formula, system, theory, remark, result
zinc-blende Si0.5Ge0.5, "V_Si–C_Si pair, an ordered alloy, charge -1, spin 1/2, about Cs symmetry, nucleus: C with 4 Ge at 2.07 to 2.09 Å, part of the defect, 4.51 Å from the atom with the most spin", DD-PBE0 on HSE06 geometries, the ground state is unsure; may be spin-contaminated, Voronoi spin population of the atom -0.010 electrons
Ta(CH3)4Cl* on Al-terminated Al3Ta(110), -, RPBE//rev-vdW-DF2, the same calculation in rev-vdW-DF2 missed its lab check, "ΔEf [Ta(s), CH4(g), HCl(g), H2(g) reference] 3.29 eV"
CH3CO* dissociation to CH2CO* + H* at the (0001) surface of cobalt, -, rev-vdW-DF2, this method missed its lab check, reaction barrier measured from the adsorbed reactant 0.68 eV
gas-phase dissociative ionization e⁻ + guan → CH3CHNC(N(CH3)2)NCH(CH3)2 + CH3⁺ + 2 e⁻, "parent molecule: the neutral radical of the N,N'-diisopropyl-2-dimethylamidoguanidinato ligand", PBE0-D3(BJ)//ωB97X-D3(BJ), not checked against measurements, thermodynamic energy threshold E_thr at 0 K 10.99 eV